First-principles data

Task: estimate the RPBE on rescaled PBEsol geometries result for an atomic O adsorbate on the (111)-oriented surface of copper [Fm$\bar{3}$m] (O in a mid-terrace hcp site on unreconstructed vicinal (332), coordinated to 3 terrace Cu, close-packed B-type steps (triangular microfacet), terrace width 11.7 Å, one O per 7.6 Å of step) (remark: not checked against measurements).
Answer: energy relative to the most stable terrace site 0.08 eV